With r²SCAN, we obtain for RbPtGa6 in P4/mmm a net spin moment of 0.00 Bohr magnetons per atom.

With r²SCAN, we obtain for Zn4Zr3Li in No. 229 a calculated energy band gap of 0.00 eV.

Calculations on Mg4Sr9Sb9 in No. 55 with r²SCAN yield an E_f of -1.11 eV per atom.

With r²SCAN, we obtain for Os15NiAs32 in No. 12 a mass density of 10.79 g/cc, an energy relative to competing phases of 5 meV/atom and a cohesive energy of 4.82 eV per atom.

Calculations on Ga2RhCo in No. 123 with r²SCAN yield a shear modulus of 82 GPa and a modulus of elasticity in tension of 216 GPa.

Calculations on Pt7Ni3Si in No. 63 with r²SCAN yield a V/N of 14.5 A^3/atom.

Calculations on Hf3CaN4 in No. 166 with r²SCAN yield a surface energy γ of the lowest-energy face in its most stable termination of 1.42 J/m^2 and an electron work function for the energetically most favorable surface orientation and termination of 1.78 eV.

Calculations on LaNa3As2 in No. 164 with r²SCAN yield a bulk modulus of 43 GPa.

Calculations on AuMo2Ti (0 0 1) in No. 129 with r²SCAN yield a workfunction of 4.93 eV.

Calculations on TlTa36Si17C18 in No. 187 with r²SCAN yield a mass density of 12.35 g/cc, an energy relative to competing phases of 95 meV/atom, a cohesive energy of 7.55 eV per atom and a DOS at the Fermi level of 0.29 per eV per atom.

With r²SCAN, we obtain for Cs2Sc4O7 in P21/c a V/N of 15.5 A^3/atom.

Calculations on Mo3Sc in No. 129 with GGA-PBEsol yield an E_f of 0.00 eV per atom.

Calculations on Au2Ge3Si2 in No. 51 with r²SCAN yield a V/N of 20.8 A^3/atom.

With r²SCAN, we obtain for monoclinic tungsten dioxide an E_f of -2.10 eV per atom. When it is measured, the formation enthalpy is -587 kJ/mol.

With r²SCAN, we obtain for GdHO (gadolinium oxyhydride) in No. 129 a shear modulus of 53 GPa and a modulus of elasticity in tension of 134 GPa.

With r2SCAN+U, we obtain for Ni2Ce7O16 in No. 141 a bulk modulus of 179 GPa.